Computed values

The 11 O atoms (those within 4 Å of the defect) at interstitial H (charge -1; as H on metal; nearest metals Ga at 1.6 Å, Ga at 2.3 Å, Zn at 2.6 Å, Zn at 3.1 Å and Zn at 3.3 Å) in amorphous oxide with a metal composition of In:Ga:Zn = 1:3:6 was studied in r²SCAN (remark: not checked against measurements; a learned potential made the glass; usually not the lowest form at this charge; without the cell's charged background, about 0.2 eV higher per unit of positive charge), where its mean initial-state O 1s binding-energy shift (relative to the same atoms without the defect) equals -0.10 eV.

Within LAK on r²SCAN geometries, an In atom (bonded to 6 O at 2.02 to 2.39 Å) in amorphous oxide with a metal composition of In:Ga:Zn = 4:2:3 (defect-free quenched configuration #4) (remark: such values missed their lab check, which had only other elements; a learned potential made the glass) is found to have a quadrupole coupling C_Q of ¹¹⁵In of 197 MHz.

A Zn atom (bonded to 4 O; 2.81 Å from the defect) at an O vacancy holding one H (charge -1; as H on metal; the missing O was bonded to 2 In and 2 Zn; nearest metals Zn at 1.9 Å, In at 2.0 Å, In at 2.5 Å, Zn at 2.8 Å and In at 3.5 Å) in a-InGaZnO4 (cooling rate 270 K/ps) was studied in r²SCAN (remark: such values missed their lab check; a learned potential made the glass; metals trap two of the electrons, and in HSE06 such forms are almost never as stable as charge +1; includes a lasting rearrangement of the glass), where its quadrupole coupling C_Q of ⁶⁷Zn equals -9.7 MHz and its field-gradient asymmetry η equals 0.49.

The reaction SiH2* → Si* + H2(g) (elimination from an adsorbed fragment; the group's H leaves with one of its own H atoms) bridging neighbouring atoms of two dimers in one row (Si and Si) on otherwise clean Si(001)-2×1 (2.36 nm² cell) was studied in RPBE//r²SCAN+rVV10 (remark: not checked against measurements; the reference surface relaxed to a lower form), where its reaction energy (to the separated products) equals 1.02 eV, its reaction energy (to the adsorbed products, before desorption) equals 1.02 eV and its desorption energy of the gaseous product equals 0.00 eV.

Within HSE06 on r²SCAN geometries, an In atom (neighbours O at 2.09, 2.14, 2.14, 2.19 and 2.28 Å; nearest metal In at 3.03 Å; 3.03 Å from the defect) at interstitial H (charge +1; as a hydroxyl; nearest metals In at 2.6 Å, In at 2.7 Å, In at 2.7 Å, In at 3.0 Å and Ga at 3.0 Å) in amorphous In-Ga-O with In:Ga = 1:1 (remark: such values missed their lab check, which had only other elements; a learned potential made the glass; includes a lasting rearrangement of the glass) is found to have a quadrupole coupling C_Q of ¹¹⁵In of 273 MHz and a field-gradient asymmetry η of 0.58.

Within r²SCAN+rVV10, an N atom (in C9H22N3, which has no bond to the surface; bonded to H and 2 C) of reacted N,N'-diisopropyl-N'',N''-dimethylguanidine (turned into C9H22N3 (with H from the slab, with no bond to the surface)) on (101) face of alpha-cristobalite SiO2 carrying 4.9 hydroxyls per square nanometre as single silanols (adsorbed at a surface density of 0.61 × 10¹⁴ per cm²) (remark: other products may be lower) is found to have a bond length N-H of 1.01 Å, a shortest bond length N-C of 1.35 Å, a longest bond length N-C of 1.47 Å and a height above the adsorbate-free surface's top heavy atom of 2.1 Å.

Within HSE06 (partly with r²SCAN force constants) + T-matrix and Boltzmann transport, an interstitial Co atom (Co_{i}) in C (space group Fd-3m) (q = -1, without phonon-carrier scattering) (remark: the same calculation in r2SCAN missed its lab check on dopants that give free carriers; rough, as it's largely extrapolated to long waves; from a small supercell, whose images affect the defect strongly) is found to have a lattice thermal conductivity at 300 K (1e21 defects/cm³) of 127 W/(m K).

Within HSE06, a Si atom (bonded to 1 H at 1.62 Å, 2 O at 1.70 Å and 2 Si at 2.36 to 2.42 Å; bonded to the added H; 0.6 Å into the Si from the interface) at interstitial H (charge -1; 1.4 Å into the Si from the interface) in a stack of Si4O5N2 on Si(001) (remark: one small model of the interface) is found to have an intrinsic-atomic-orbital (IAO) charge of Si (ground state) of 0.92 e.

SiH2CH3 on Co(0001) was studied in rev-vdW-DF2, where its net Bader charge on the adsorbate equals 0.16 e, its work function change on adsorption (one adsorbate per 0.85 nm²) equals -0.75 eV and its highest harmonic wavenumber of the adsorbate equals 3033 cm-1.

Within harmonic transition-state theory on optB88-vdW//rev-vdW-DF2, O2_ads → 2 O_ads on Ir(111) (preadsorbed acac, 3.1 nm⁻²) (1.61 nm² cell, acac: acetylacetonate) (remark: the same calculation in rev-vdW-DF2 missed its lab check on clean surfaces' barriers; the layer rearranges into a lower form than its reference; the layer has a lower arrangement that the search missed; the barrier may be far too high, as the path may not begin at the reactant's lowest pose; counts from the reactant's rearranged layer; the top may be too high, as its layer is in a higher form than the reactant's; the search may have missed a lower arrangement of the layer) is found to have a log10 of the backward rate constant in s⁻¹ (300 °C, per site at unit coverages) of -8.5.

Within r²SCAN, an O atom (bonded to 3 In and 1 Zn; 3.58 Å from the defect) at interstitial H (charge +1; as a hydroxyl; nearest metals Zn at 2.5 Å, Zn at 2.6 Å, Zn at 2.6 Å, Zn at 2.7 Å and Zn at 2.7 Å) in amorphous In-Zn-O with In:Zn = 1:1 (remark: such values missed their lab check; a learned potential made the glass; the structure isn't a minimum in HSE06; includes a lasting rearrangement of the glass) is found to have a quadrupole coupling C_Q of ¹⁷O of 1.63 MHz and a field-gradient asymmetry η of 0.65.

Within r²SCAN+rVV10, Mg/V co-substituted wurtzite AlN with cation-site fractions of 4.17% Mg and 2.08% V (zero stress, single Al45Mg2VN48 SQS, homogeneous polarization switching via the nonpolar h-BN-like phase) is found to have a volume per cation site (at the transition state) of 19.80 Å³, a c/a ratio (at the transition state) of 1.310 and a theoretical band gap (at the transition state) of 0.80 eV.

Within PBEsol on HSE06 geometries, As on Al's site in α-Al2O3 (space group R-3c) (charge -1, spin 1/2, about C3 symmetry, nucleus: Al with 6 O at 1.87 to 1.98 Å, 3.19 Å from the atom with the most spin) (remark: the isotropic part lacks core polarization) is found to have an isotropic ²⁷Al hyperfine coupling a of -3.82 MHz and an axial ²⁷Al hyperfine coupling b (A∥ = a + 2b) of 1.12 MHz.

Within harmonic transition-state theory on r²SCAN+rVV10//rev-vdW-DF2, the reaction Al(dmap)Cl* → Al(dmap)* + Cl* on Al-terminated θ-CuAl2(001) (dmap: 1-dimethylamino-2-propoxide) (remark: the same calculation in rev-vdW-DF2 missed its lab check on barriers; the surface itself rearranges; an earlier saddle may be higher) is found to have a log10 of the forward rate constant in s⁻¹ (200 °C) of 6.2, a log10 of the forward rate constant in s⁻¹ (300 °C) of 7.3, a log10 of the forward rate constant in s⁻¹ (400 °C) of 8.0 and a log10 of the backward rate constant in s⁻¹ (300 °C, per site at unit coverages) of 10.5.

Within PBEsol on r²SCAN+rVV10 geometries, a shorted capacitor of polar (Pca21) ZrO2 (001) between Ta-ended TaN(111) electrodes (8 cation planes thick, rock-salt TaN strained to fit the film, abrupt single-domain model, polarization counted from cubic fluorite) (remark: not checked against measurements; an electrode reconstructed) is found to have an out-of-plane electric field in the film (negative if it opposes the polarization) of 2.9 MV/cm.

the OH⁻ pathway for Si–O cleavage of the SiO_xN_y model cluster Si(NH2)2(OH)-OSiH3 in water (explicit solvation by 3 further H2O, 1 mol dm⁻³ etchant, by an associative mechanism) was studied in ωB97M-V/SMD//B3LYP-D4 (remark: this method missed its lab check), where its Gibbs energy barrier at 25 °C (largest rise from the reactants or any minimum reached first) equals 58.0 kJ/mol, its log10 of the Eyring rate per bond in s⁻¹ (25 °C, 1 mol/L of etchant) equals 2.6 and its log10 of the second-order Eyring rate constant per bond in L mol⁻¹ s⁻¹ (25 °C, dilute limit) equals 3.9.

An interstitial Pd atom (Pd_{i}) in Si2ON2 (space group Cmc21) was studied in G₀W₀@r²SCAN + r²SCAN relaxation energies (remark: a lower state may be missing; less sure for a partly filled d or f shell; an unsure finite-size correction; the host's gap may be too narrow; not converged with the cell's size; not checked against measurements), where its transition level above valence band (+2/+1) equals 0.94 eV.

Within rev-vdW-DF2, the reaction CHC* → CH* + C* on Si-terminated NiSi2(111) (remark: this method missed its lab check; the surface itself rearranges) is found to have an activation barrier from the adsorbed reactant of 2.30 eV.

The band of the Si-H stretch of SiH bonded to two Ge and Si (mixed with the Si-H stretch of SiH bonded to three Ge; 2 modes per cell) at the reacting site before the step Si-H* + Hf(NMe2)4 → Si-Hf(NMe2)3* + HNMe2 on Si0.5Ge0.5(100)-(2×1):H (one H bonded to each dimer atom) (simulation cell of 1.2 nm²) was studied in PBEsol (remark: one random arrangement of the alloy), where its harmonic wavenumber (intensity-weighted mean) equals 2094 cm-1.

A surface O atom (bonded to Hf, and to Hf of the adsorbate; accepting an H bond from O; level with the adsorbate-free surface's top heavy atom) beside the adsorbed product of the step O-Hf(NEtMe)3* + H2O → O-Hf(NEtMe)2(OH)* + HNEtMe (earlier: Hf(NEtMe)4 binds at O-H and loses NEtMe as HNEtMe) on hydroxylated monoclinic HfO2(-111), with 2.3 terminal OH and 2.3 bridging OH per nm² (coverage 0.76 per nm²) was studied in r²SCAN+rVV10 (remark: the product may have lower forms), where its bond length O-Hf equals 2.07 Å, its bond length O-Hf (to the adsorbate) equals 1.90 Å and its hydrogen-bond length from H to its acceptor (accepted from O) equals 1.91 Å.

interstitial oxygen in amorphous Ga2O3 (site that at defect charge 0 hosts a peroxo group, with two O–Ga bonds of 1.86 and 2.16 Å from one O and two of 1.90 and 2.16 Å from the other) was studied in DD-PBE0 (remark: a learned potential made the glass; not checked against measurements, and a related check on crystals missed; a single hole may be bound too weakly; one site in one model), where its effective correlation energy U equals -1.40 eV.

Within r²SCAN + spin-orbit coupling + Boltzmann transport with a constant relaxation time, B2 AuCd (r2SCAN-optimized geometry) (remark: the same calculation in r2SCAN missed its lab check on Hall coefficients for a constant mean free path; the lattice has imaginary phonons at 295 K in one or more functionals; the mean Hall coefficient's sign depends on the scattering that is assumed) is found to have an ordinary weak-field Hall coefficient at 295 K (negative if electron-like) of -0.086 ×10⁻¹⁰ m³/C.

Within B2GP-PLYP-D3(BJ)//ωB97X-D3(BJ), the gas-phase dissociative ionization e⁻ + Ti(NH2)(NMe2) → Ti(NH2)⁺ + NMe2 + 2 e⁻ (remark: not checked against measurements; a structure keeps a stray imaginary mode) is found to have a thermochemical threshold energy at 0 K of 9.83 eV.

Within LAK on r²SCAN geometries, a Ga atom (bonded to 4 O; 3.78 Å from the defect) at an O vacancy holding one H (charge -1; as H on metal; the missing O was bonded to 3 Ga; nearest metals Ga at 1.6 Å, In at 1.8 Å, Ga at 2.1 Å, Ga at 3.1 Å and Ga at 3.4 Å) in amorphous In-Ga-O with In:Ga = 1:5 (remark: such values missed their lab check; a learned potential made the glass; metals trap two of the electrons, and in HSE06 such forms are almost never as stable as charge +1) is found to have a quadrupole coupling C_Q of ⁷¹Ga of -16.9 MHz.

Within r²SCAN on HSE06 geometries, a Ti–vacancy defect pair (TiSi–VC) in 4H-SiC (4H polytype, charge -1, spin 1/2, on the hexagonal site of C and the quasi-cubic site of Si, about Cs symmetry, nucleus: C with 4 Si at 1.88 to 1.90 Å, 6.33 Å from the atom with the most spin, mean of 2 alike) is found to have a net spin on the atom (in its Voronoi cell) of 0.010 electrons.

Within PBEsol, Mn at the Cu(111)/TaN(0001) coincidence interface with Ta-terminated WC-type TaN (1 solute per 0.66 nm², 4:3 surface unit cell match, twist angle 30°, TaN strain -0.6% and -0.6%) (remark: the same calculation in r2SCAN missed its lab check; an idealized interface, with no sites tried inside the TaN; the conductor would break within itself first) is found to have a Rice-Wang change in the work of separation per solute atom (negative if embrittling) (solute on the Cu fracture surface) of 0.10 eV.

gas-phase formation of a rearranged SiH3O⁺ ion via e⁻ + TiCl3(OSiH3) → TiCl3 + SiH3O⁺ + 2e⁻ was studied in PBE0-D3(BJ)//ωB97X-D3(BJ) (remark: not checked against measurements), where its thermochemical threshold energy at 0 K equals 10.85 eV.

Within transition-state theory on r²SCAN+rVV10 (no better than guessing on published processes), the initial uptake of bis(ethylcyclopentadienyl)ruthenium after the inhibitor 1,2-ethanedithiol (100 Pa; a layer with a one-molecule gap in each cell wherever it stays) on bare Ru(0001) versus methylated amorphous SiO2 (a model of SiOCH), with 2.8 Si-CH3 and 1.4 OH per nm² (precursor at 10 Pa) (remark: this method missed its lab check on sticking probabilities; first steps on ideal surfaces, not a film's selectivity; one patch of a glass that a learned potential made; the limits are for a further step that takes 1 s or no time; the slab may have a lower form; this approach missed its lab check on selectivity; uptake on Ru(0001) may be too high; uptake on SiOCH may be too high) is found to have a lower limit of log10 of the uptake rate on Ru(0001) over that on SiOCH (150 °C) of 18.8 and a upper limit of log10 of the uptake rate on Ru(0001) over that on SiOCH (150 °C) of 22.8.

Within rev-vdW-DF2, CHC overlayer on TiN(100) with both N and Ti exposed (A = 1.07 nm²) (remark: not checked against measurements; at best metastable in rev-vdW-DF2; a forced packing, past saturation) is found to have a mean formation energy per adsorbate (11.2 per nm², against CH4(g) and H2(g)) of 4.92 eV.

Within r²SCAN, an In atom (bonded to 6 O at 2.12 to 2.28 Å) in amorphous In-Zn-O with In:Zn = 5:1 (defect-free quenched configuration #2) (remark: such values missed their lab check, which had only other elements; a learned potential made the glass) is found to have a quadrupole coupling C_Q of ¹¹⁵In of 193 MHz and a field-gradient asymmetry η of 0.81.

wurtzite Al0.67Sc0.33N with Y on 8.33% of the cation sites (stress-free, one quasi-random Al28Sc16Y4N48 cell) was studied in r²SCAN (remark: the same calculation in r2SCAN+rVV10 missed its lab check), where its electromechanical coupling kt² equals 20.5 %.

Within PBEsol + transition-state theory with r²SCAN vibrations, a single silicon adatom on the silicon-terminated (211) face of CuAl2-structured Ta2Si (terminating atoms displaced, lowest energy found at the periodicity of the truncated bulk) (remark: the same calculation in r2SCAN missed its lab check on pure metals' adatoms; this form of the face wouldn't be stable in equilibrium) is found to have a log10 of the defect's own diffusion coefficient in cm²/s at 300 °C (along [-111]) of -10.7.